compound & case & functional & remark & result \\
\hline
Ir(MeCp)(cod)/purge/O₃/purge thermal ALD cycle for Ir growth on Ir(111) & doses: 10 Pa for 2 s then 100 Pa for 10 s, with 5 s purges, cod: 1,5-cyclooctadiene & a mean-field microkinetic model on optB88-vdW//rev-vdW-DF2 (worse than guessing on published processes) & this model missed its lab check; the model has no sink for the precursor's carbon, so any that stays limits growth; saturation is unsure, as dense layers rebuild the surface; self-limited growth & net growth per cycle (GPC) of Ir at 300 °C 0.60 atoms/nm² \\
amorphous InGaZnO4 of low density (4.75 g/cm³) & O atom (neighbours Ga at 1.77 Å (which has 4 O), Ga at 1.79 Å (4 O); 2.46 Å from the defect) at an O vacancy (charge 0; the missing O was bonded to 1 In, 2 Ga and 1 Zn; nearest metals Ga at 1.6 Å, In at 2.1 Å, Ga at 2.2 Å, Zn at 2.5 Å and Ga at 2.9 Å) & HSE06 on r2SCAN geometries & such values missed their lab check; a learned potential made the glass & oxygen-17 quadrupolar coupling C_Q -5.90 MHz; η_Q 0.40 \\
Hf₂Si₂O₅N₂ glass & reaction Hf-N + NH3 → Hf-NH2 + H-N of one molecule with one Hf-N bond, at one 2.01 Å bond picked for a low transition state and for a low product, with the attacked Hf bonded to 4 O and 2 N, and the leaving N to 2 Si and 1 Hf at angles of 121° and 138° to the bond & r2SCAN on r2SCAN+rVV10 geometries & the same calculation in r2SCAN+rVV10 missed its lab check on reaction energies; a learned potential made the glass; other bonds change too; the search is unsure in glasses with a metal; the attacked bond doesn't fully break & reaction energy relative to the gas-phase molecule and the pristine glass (negative = exothermic) -1.20 eV \\
amorphous SiO2 with 4.1 OH per nm² & C atom (in a molecule with no bond to the surface; bonded to 2 H, O and C) of intact adsorbed EtOH, coverage 0.69 per nm² & PBEsol ΔSCF on r2SCAN+rVV10 geometries & not checked against measurements; one small patch, and a learned potential made the glass; the surface is metastable, as it has a lower form & core-level C 1s binding-energy shift (relative to C bonded to 2 H, O and C in gaseous EtOH) -0.27 eV \\
slab model of the tetragonal HfO₂ (101) surface (P42/nmc, free-standing, 6 cation layers) & indexing cell 3.6 × 3.6 × 5.2 Å, adsorbates: none, defects per 45 Å² cell: 2 Gd_Hf and 1 V_O, dopant location: middle layers & one-shot HSE06 on r2SCAN+rVV10 orbitals and geometries & not checked against measurements; the doped film is only metastable & dopant solution energy (bixbyite Gd₂O₃ consumed, monoclinic HfO₂ formed) -0.250 eV per Gd \\
Mn at the Cu/TaN coincidence phase boundary, (111) plane of Cu against the N-terminated (0001) plane of WC-type TaN & 1 solute per 0.66 nm², 4:3 surface unit cell match, twist angle 30°, TaN strain -0.6% and -0.6% & r2SCAN meta-GGA & this method missed its lab check; an idealized interface, with no sites tried inside the TaN; the fracture surfaces are metastable & Rice-Wang change in work of separation per solute atom, solute on the TaN fracture surface (negative if embrittling) -0.76 eV; change in interfacial work of separation ΔW_sep per area, solute on the TaN side after fracture -0.18 J/m² \\
bare Ru(0001) & reaction MoCl5 → MoCl4* + Cl* at a full inhibitor layer of aniline (bound by aniline → C6H6N* + ½ H2; 1.9 per nm²), less one molecule per cell,, 1.57 nm² cell & r2SCAN+rVV10 & an unconfirmed saddle; other bonds change too & partial charge of the reacting Ru atom at the transition state from Bader analysis 0.15 e; partial charge of the reacting Mo atom at the transition state from Bader analysis 1.23 e; partial charge of the reacting Cl atom at the transition state from Bader analysis -0.55 e \\
amorphous In-Zn oxide (In:Zn = 1:2) & In atom (neighbours O at 2.06, 2.08, 2.17, 2.20 and 2.22 Å; nearest metal Zn at 2.91 Å; 3.12 Å from the defect) at interstitial H (charge 0; as H on metal; nearest metals Zn at 1.8 Å, Zn at 1.8 Å, In at 3.0 Å, In at 3.1 Å and Zn at 3.2 Å) & r2SCAN meta-GGA & a learned potential made the glass; the structure isn't a minimum in HSE06; this form is never the stable one in HSE06 & s-like net spin within the atom's PAW radius -0.001 electrons; atomic p spin population (PAW sphere) -0.001 electrons; d-orbital spin population in the atom's PAW sphere 0.000 electrons \\